Calculated properties

compound; symmetry; system; functional; remark; result
cubic MoCoSi(1 1 0) slab; F-43m; slab thickness = 5.8 Å; RPBE; -; E_vac − E_F 4.37 eV
rhombohedral Ga5N2P2As(11-20) slab; R3m; slab thickness = 7.2 Å; DFT (r2SCAN); -; ionisation energy 5.43 eV
hexagonal NaBa6Sc; P-6m2; neutral Sc_Ba center (site 2 of 2), relative to the pure elements, supercell of 24 atoms; PET-OMAD-S (machine-learned potential); -; E_f 1.06 eV
Mg2Y Laves phase(10-10) slab; -; slab thickness = 15.6 Å; PET-OMat-S (machine-learned potential); -; surface energy σ 0.81 J/m^2
tetragonal PbTiO3; -; Ta_Ti center, 16.7% Ta-doped; DFT (PBE); doubtful; "net μ_spin per cell 0.258 μB; largest on-site spin moment 0.067 μB"
BaSn5; -; (11-20) film, about 8 Å thick; DFT (PBEsol); doubtful; near-Fermi-level density of states (DOS, window half-width ≈ 0.2 eV) 0.693 states/eV per atom
GaAlO3; Cm; -; DFT (PBEsol); -; "unit-cell edge length a 12.04 Å; unit-cell parameter b 2.984 Å; lattice constant c 5.738 Å; ∠(a, c) of the conventional cell 103.9 °"
tetragonal NaSn5; P-421m; Sb_Sn center (9-fold site), substitution level 1/20; AM05; doubtful: it includes the strain energy of another functional's geometry; energy of substitution 0.00 eV
monoclinic Ca4Hf3ZrS12; Pm; neutral V_S center (site 10 of 12), relative to the pure elements, supercell of 40 atoms; DFT (PBE); doubtful: it includes the strain energy of another functional's geometry; E_f 3.50 eV
IrCuAl2; Pmmm; Si substituting for Al, under -3% of biaxial strain in the (100) plane, 25% Si; DFT (PBEsol); -; near-Fermi-level density of states (DOS, window half-width ≈ 0.4 eV) 0.360 states/eV per atom
C; Fd-3m; (110) surface, 3.8 Å film, hydrogen-capped; DFT (PBEsol); -; electron affinity χ 1.07 eV
trigonal ZrTa2C3; P-3m1; substitutional vanadium on the zirconium site, substitution level 1/4; DFT (r2SCAN); -; energy of substitution 1.85 eV